Simulation summary

Q: What does HSE06+D3(BJ)//r2SCAN+rVV10 give for Au_6 on low-temperature (α) cristobalite SiO$_{2}$(101), 4.9 F·nm⁻² (unreacted with the surface) (remark: the same calculation in r2SCAN+rVV10 missed its lab check; the flat form isn't level)?
A: The energy of the heaped or upright form less the flat-lying form is 0.06 eV.

Task: estimate the PBEsol result for a 4-atom Ag cluster on Ru(0001), with a full layer of H in fcc hollows (unreacted with the surface) (remark: the same calculation in r2SCAN+rVV10 missed its lab check).
Answer: energy of the heaped or upright form less the flat-lying form -0.22 eV

Task: estimate the RPBE result for a 5-atom Mn cluster on bare distorted cubic TaN(100) (unreacted with the surface) (remark: the same calculation in r2SCAN+rVV10 missed its lab check; a soft, vacancy-free slab, unlike the real crystal).
Answer: energy of the heaped or upright form less the flat-lying form -0.41 eV

Task: estimate the HSE06+D3(BJ)//r2SCAN+rVV10 result for an Al cluster of 4 atoms on the Si(111) surface, each top Si site bearing a single CH$_{3}$ (unreacted with the surface) (remark: the same calculation in r2SCAN+rVV10 missed its lab check).
Answer: energy of the heaped or upright form less the flat-lying form 0.04 eV

Q: What does PBEsol give for Ir5 cluster on freestanding monolayer MoS$_{2}$ with one in 16 top S atoms missing (unreacted with the surface) (remark: the same calculation in r2SCAN+rVV10 missed its lab check; rests on an intact structure that is metastable against reacting with the surface)?
A: The energy of the heaped or upright form less the flat-lying form is -1.20 eV.

Q: What does r2SCAN+rVV10 give for a supported Rh_3 cluster on bare TiN(100) (unreacted with the surface) (remark: this method missed its lab check)?
A: The energy of the heaped or upright form less the flat-lying form is 0.75 eV.

Task: estimate the PBEsol result for Ir3/Rh(111) (unreacted with the surface) (remark: the same calculation in r2SCAN+rVV10 missed its lab check).
Answer: energy of the heaped or upright form less the flat-lying form 1.30 eV

Task: estimate the HSE06+D3(BJ)//r2SCAN+rVV10 result for Au_4 cluster on 1L-WSe$_{2}$ (unreacted with the surface) (remark: the same calculation in r2SCAN+rVV10 missed its lab check).
Answer: energy of the heaped or upright form less the flat-lying form -0.65 eV

Task: estimate the HSE06+D3(BJ)//r2SCAN+rVV10 result for the clean α-Al$_{2}$O$_{3}$(0001) surface with an adsorbed Ru_4 cluster (unreacted with the surface) (remark: the same calculation in r2SCAN+rVV10 missed its lab check; the program warned about an electronic state; the flat form isn't level).
Answer: energy of the heaped or upright form less the flat-lying form 0.96 eV

Task: estimate the PBEsol result for 3-atom Rh nanocluster on adsorbate-free beta-Si$_{3}$N$_{4}$(0001) (unreacted with the surface) (remark: the same calculation in r2SCAN+rVV10 missed its lab check; an atom lies within the surface; the surface is metastable, as it has a lower form).
Answer: energy of the heaped or upright form less the flat-lying form 1.52 eV